Mo(110) with 5.4 Cl/nm² on the terrace, etch step *MoO2Cl + *Cl → MoO2Cl2(g) (the Mo is an adatom, and takes Cl from the terrace), 1.12 nm² supercell
functional: rev-vdW-DF2//r2SCAN+rVV10
remark: not checked against measurements; the initial surface has a lower form
reaction energy (to the separated products): 4.16 eV
reaction energy (to the adsorbed products, before desorption): -0.25 eV

bare ruthenium(0001), reaction [C6H6N]* + Ru(PhEt)(Et-chd) → [C6H6N]Ru(PhEt)* + Et-chd (Ru(PhEt)(Et-chd) = (1-ethyl-1,4-cyclohexadiene)(ethylbenzene)ruthenium) at a full inhibitor layer of aniline (bound by aniline → C6H6N* + ½ H2; 1.9 per nm²), less one molecule per cell,, surface cell area 1.57 nm²
functional: r2SCAN+rVV10
remark: not checked against measurements; a spectator ligand has slipped on or left its metal
reaction energy (from the separated reactants to the adsorbed products): -1.90 eV